First-principles data

SrPb2 in Pnma was studied in HSE06 with spin-orbit coupling, where its band gap by HSE06 with spin-orbit coupling equals 0.15 eV, its inversion energy by HSE06 (negative if inverted) equals 0.57 eV and its topological band gap by HSE06 equals 0.00 eV.